At the r2SCAN+U level, trigonal LaCrSnO6 in P-31c, No. 163 shows a site moments (Cr) of 1.04 μB and a site moments (O) of -0.04 μB. At the r2SCAN+rVV10 level, Y6FeBr10 in P-1 shows a site moments (Fe) of -0.82 μB. According to r²SCAN, tetragonal TiNiGe2 in P4/nmm, No. 129 has a site moments (Ti) of 0.15 μB and a site moments (Ni) of 0.43 μB. At the r²SCAN level, beta-NiZn in Pm-3m, No. 221 shows a site moments (Ni) of 0.21 μB. According to r²SCAN, hexagonal MnPd3Cu3 in P63/m, No. 176 has a site moments (Mn) of 4.02 μB, a site moments (Pd) of 0.12 μB and a site moments (Cu) of 0.04 μB. At the r²SCAN level, ThCo9Si2 in I41/amd shows a site moments (Th) of -0.24 μB and a site moments (Si) of -0.07 μB. According to r2SCAN+rVV10, monoclinic Rb3CeSc2S6 in C2/m, No. 12 has a site moments (Ce) of 0.99 μB. According to r²SCAN, rhombohedral K2Be2AmF8 in R-3m, No. 166 has a site moments (Am) of 6.43 μB. According to r²SCAN, rhombohedral Sr4Ce3PuN8 in R-3m, No. 166 has a site moments (Ce) of 0.05 μB and a site moments (Pu) of 3.66 μB. According to r²SCAN, orthorhombic Eu2Ir2GeC in Immm, No. 71 has a site moments (Eu) of 6.68 μB. According to r²SCAN, monoclinic YFe3Al9 in C2/m, No. 12 has a site moments (Y) of -0.09 μB. At the r²SCAN level, tetragonal Ni2RuRh5 in I4/mmm, No. 139 shows a site moments (Ni) of 1.02 μB and a site moments (Ru) of 1.21 μB. At the r2SCAN+U level, chlorothionite K2Cu(SO4)Cl2 shows a site moments (Cu) of 0.64 μB. According to r²SCAN, cubic Ba2LaReO6 in Fm-3m, No. 225 has a site moments (La) of 0.03 μB and a site moments (Re) of 0.90 μB. According to r2SCAN+U, rhombohedral AgMn3(BO3)4 in R32, No. 155 has a site moments (Ag) of -0.08 μB and a site moments (Mn) of 2.99 μB. According to r2SCAN+U, orthorhombic CoO2 in Pbcn, No. 60 has a site moments (Co) of 0.22 μB and a site moments (O) of 0.36 μB. According to r²SCAN, rhombohedral KCrSeS in R3m, No. 160 has a site moments (Cr) of 2.91 μB, a site moments (Se) of -0.11 μB and a site moments (S) of -0.08 μB. At the r²SCAN level, Ra2LaPtO6 in Fm-3m shows a site moments (Pt) of 0.35 μB and a site moments (O) of 0.09 μB. At the r2SCAN+U level, orthorhombic Mn2PuO6 in Pnnm, No. 58 shows a site moments (Mn) of 3.36 μB and a site moments (Pu) of 2.07 μB. At the r²SCAN level, Ni3PdPt3 in R-3 shows a site moments (Ni) of 1.01 μB, a site moments (Pd) of 0.28 μB and a site moments (Pt) of 0.35 μB. According to r²SCAN, Rb4NaF6 in R-3c has a site moments (F) of 0.17 μB. According to r2SCAN+rVV10, triclinic C14H18CoN12O8 in P-1, No. 2 has a site moments (Co) of 2.61 μB. At the r²SCAN level, cubic Ta3Fe3N in Fd-3m, No. 227 shows a site moments (Ta) of -0.07 μB. According to r2SCAN+U, Mg3Co2O7 in Cmc21 has a site moments (Co) of 1.01 μB. According to r²SCAN, monoclinic Sr2EuMoO6 in P21/c, No. 14 has a site moments (Eu) of 6.32 μB and a site moments (Mo) of 0.28 μB. At the r²SCAN level, tetragonal LaNiIrGe2 in I-4m2, No. 119 shows a site moments (Ni) of 0.53 μB and a site moments (Ir) of 0.20 μB. According to r²SCAN, hexagonal TiTa4Se8 in P63/mmc, No. 194 has a site moments (Ti) of 0.78 μB. At the r²SCAN level, cubic NbCo4In in F-43m, No. 216 shows a site moments (Nb) of -0.46 μB and a site moments (Co) of 1.76 μB. According to r²SCAN, rhombohedral Na3Np3PuS8 in R-3m, No. 166 has a site moments (Np) of 3.51 μB and a site moments (Pu) of 4.55 μB. At the r2SCAN+U level, trigonal KTlNpCl6 in P-31c, No. 163 shows a site moments (Np) of 2.88 μB. According to r²SCAN, FeCo6Rh in Amm2 has a site moments (Fe) of 3.03 μB and a site moments (Rh) of 0.83 μB. At the r2SCAN+U level, orthorhombic Sr3CaFe4O12 in Amm2, No. 38 shows a site moments (Fe) of 3.48 μB.